{"compound": "reaction GeFBr3⁺(g) → GeFBr2⁺(g) + Br(g)", "method": "ωB97M-V//ωB97X-D3(BJ)", "remark": "not checked against measurements", "E_diss at 0 K [eV]": 0.98}
{"compound": "the gas-phase dissociation CHF2CF2CH2F⁻ (in loosely held pieces) → CH2FCF2 + CHF2⁻", "system": "parent molecule: 1,1,2,2,3-pentafluoropropane", "method": "ωB97M-V//ωB97X-D3(BJ)", "remark": "not checked against measurements; the ion is at best metastable", "E_diss at 0 K [eV]": 3.21}
{"compound": "gas-phase dissociation Hf(NMe2)2(OiPr)⁺ → Hf(NMe2)2⁺ + OiPr", "method": "ωB97M-V//ωB97X-D3(BJ)", "remark": "not checked against measurements", "E_diss at 0 K [eV]": 5.44}
{"compound": "reaction MoO2FCl⁺(g) → MoO2F⁺(g) + Cl(g)", "method": "ωB97M-V//ωB97X-D3(BJ)", "remark": "not checked against measurements", "E_diss at 0 K [eV]": 1.93}
{"compound": "gas-phase dissociation GeMe(OH)⁺ → GeMe⁺ + OH", "method": "ωB97M-V//ωB97X-D3(BJ)", "remark": "not checked against measurements", "E_diss at 0 K [eV]": 2.84}
{"compound": "gas-phase dissociation GeH2MeCl⁻ → GeHMeCl + H⁻", "method": "ωB97M-V//ωB97X-D3(BJ)", "remark": "not checked against measurements; the ion is at best metastable; a dipole-bound anion wouldn't show in this basis", "E_diss at 0 K [eV]": 2.71}
{"compound": "OH elimination from gaseous PO(OH)⁺ yielding PO⁺", "method": "ωB97M-V//ωB97X-D3(BJ)", "remark": "not checked against measurements", "E_diss at 0 K [eV]": 2.13}
{"compound": "gas-phase dissociation MoO2Cl2(NMe3)⁺ (in loosely held pieces) → MoO2Cl(NMe3) + Cl⁺", "method": "ωB97M-V//ωB97X-D3(BJ)", "remark": "not checked against measurements", "E_diss at 0 K [eV]": 7.91}
{"compound": "the gas-phase dissociation SnHCl⁺ (rearranged) → SnCl + H⁺", "method": "ωB97M-V//ωB97X-D3(BJ)", "remark": "not checked against measurements", "E_diss at 0 K [eV]": 7.47}
{"compound": "the gas-phase dissociation InI2⁻ → InI⁻ + I", "method": "ωB97M-V//ωB97X-D3(BJ)", "remark": "not checked against measurements", "E_diss at 0 K [eV]": 3.54}
{"compound": "reaction RuHCl⁺(g) → RuCl⁺(g) + H(g)", "method": "ωB97M-V//ωB97X-D3(BJ)", "remark": "not checked against measurements", "E_diss at 0 K [eV]": 2.07}
{"compound": "gas-phase dissociation ZnEt(NH2)⁺ → Zn(NH2) + C2H5⁺", "method": "ωB97M-V//ωB97X-D3(BJ)", "remark": "not checked against measurements", "E_diss at 0 K [eV]": 2.37}